RPBE//rev-vdW-DF2 run on the reaction Ru(CH2CHCHCH2)(PhEt)* + O* → Ru(CH2CHCHCH2)* + cyclo[C(CH2CH3)CH(O)CHCHCHCH]* on Ru(10-11), PhEt: ethylbenzene (remark: this method puts whole depositions too far uphill) finished: reaction energy (each species adsorbed separately) = 0.87 eV
optB88-vdW//rev-vdW-DF2 run on the reaction BF2* → BF* + F* on Mo(110) (remark: not checked against measurements) finished: reaction energy (each species adsorbed separately) = -0.51 eV